Simulation summary

Compound & Case & Theory & Remark & Reaction threshold energy from thermochemistry at 0 K [eV] \\
\hline
gas-phase DEA channel GaBr3(py) + e⁻ → Br⁻ + GaBr2(py) & py: pyridine & B2GP-PLYP-D3(BJ)//ωB97X-D3(BJ) & not checked against measurements & 0.65 \\